Calculated properties

Crystal & Space group & Case & Theory & Remark & Result \\
\hline
CsHf$_2$N$_3$ & No. 166 & - & r2SCAN meta-GGA & - & bulk modulus B 135 GPa \\
Tb$_3$Au$_3$GeSb$_3$ & No. 161 & - & r2SCAN meta-GGA & 4f moments left out & magnetic moment 0.00 μB/atom \\
Ag$_{15}$Mg$_8$InGe$_8$Se$_{32}$ & No. 3 & - & HSEsol & - & calculated band-gap energy 0.87 eV \\
Hg$_4$BeSe$_5$ & No. 82 & - & r2SCAN+rVV10 & - & theoretical density 7.70 g/cm³; E$_{compound}$ − E$_{competing}$ phases 35 meV atom⁻¹; cohesive energy (E$_{coh}$) 2.38 eV atom⁻¹ \\
CdIn2As2Te & P3m1 & (11-20) surface & r2SCAN+rVV10 & - & IP 5.25 eV \\
TlMo(PO$_4$)$_3$ & No. 148 & - & r2SCAN meta-GGA & - & bulk modulus B 48 GPa \\
MgAl$_2$SnP$_4$ & No. 7 & - & r2SCAN meta-GGA & - & bulk modulus B 76 GPa \\
SrNb$_2$O$_4$ & No. 57 & - & r2SCAN meta-GGA & - & theoretical density 5.95 g/cm³; E$_{compound}$ − E$_{competing}$ phases 22 meV atom⁻¹; cohesive energy (E$_{coh}$) 6.59 eV atom⁻¹ \\